Computed values

compound  symmetry  theory  mean atomic volume [Å3/atom]
lanthanum diantimonide  Cmce, No. 64  r2SCAN+rVV10  30.7
spinel magnesium scandium selenide  -  DFT (r2SCAN)  24.9
Cs₂NiSb₂  Cmcm, No. 63  r2SCAN+rVV10  36.5
LiPtH  P4/mmm, No. 123  vdW-DF-cx  9.6
LaBeGa  P6̄m2, No. 187  DFT (LDA)  20.2
ScHfNi₂H₆  Amm2, No. 38  DFT (r2SCAN)  7.7
Ba6Pd2Si  P-62m  DFT-PBEsol  34.7
Rb₂CaMg(BO₃)₂  P3̄m1, No. 164  hybrid DFT (HSE06)  12.8